First-principles data

ordered Sn0.4Ge0.2Si0.4 in C2/m, (110) face, 8.2 Å film with H-terminated surfaces by r²SCAN → surface energy relative to the bulk and H2 molecules 0.322 J/m²
D022 Ni3W, (100) face, 3.5 Å thick film by HSE (remark: doubtful: it includes the strain energy of another functional's geometry) → surface energy 2.78 J/m2
ordered Mg0.2Hg0.8Te in R3m, (010) face, 4.6 Å thick film by GGA-PBEsol → surface energy 0.18 J/m2
Po (polonium) in R-3m, (10-10) face, 6.9 Å thick film by GGA-PBEsol → mean distance to the nearest neighbour 3.098 Å, distance between the film's outermost nuclei 5.002 Å, shortest distance between two atoms 3.067 Å
InSb2Se3 in P-3m1, substitutional lead on the antimony site (PbSb) (3-fold site), 1 out of 12 by r2SCAN+D3(BJ) (remark: doubtful) → lattice constant c 23.16 Å
AgLiCs2Cl4 in P4mm by M11 → onset of strong absorption (10 per μm) 10.16 eV, reflectance at 589 nm 4.044 %, refractive index at 589 nm 1.503, extinction coefficient at 589 nm 0.000, refractive index at 193 nm 1.574, extinction coefficient at 193 nm 0.000
AlSr in R-3m, (11-20) face, 11.2 Å thick film by DFT-LDA → density of states within about 0.2 eV of the Fermi level 0.930 states/eV per atom
Zr5Te6 in P-3m1, substitutional ruthenium on the zirconium site (RuZr) (site 1 of 4), 1 out of 15 by GGA-PBEsol → density of states within about 0.4 eV of the Fermi level 0.673 states/eV per atom
Ni2SnSe2S in C2/m by DFT-LDA → density of states within about 0.4 eV of the Fermi level 0.543 states/eV per atom
HfTiMo2N4 in C2/m, (010) surface, 7.2 Å film by DFT-LDA → work function 3.46 eV
Sn2O3 (tin sesquioxide) in R-3, two-dimensional (2D) nanosheet, number of layers: 1 by r2SCAN+rVV10 → mean distance to the nearest neighbour 2.079 Å, height between the outermost atoms 4.426 Å, lattice constant a 5.309 Å
C-type thulium disilicate, (110) face, 5.3 Å thick film by GGA-PBEsol (remark: not the ground state) → ionization potential 5.83 eV
SnGa2AuSr in Imm2, (100) face, 6.5 Å thick film by r²SCAN → work function 3.91 eV
Pt3Co in I4/mmm, (100) face, 5.7 Å thick film by r2SCAN+rVV10 → work function 5.33 eV
Ni3TiSi8 in C2/m, substitutional antimony on the silicon site (SbSi) (site 2 of 4), 1 out of 24 by DFT-LDA → density of states within about 0.4 eV of the Fermi level 0.423 states/eV per atom
Cd3HgSe4 in Pmn21, (010) surface, 14.9 Å film by HISS → computed band gap 1.88 eV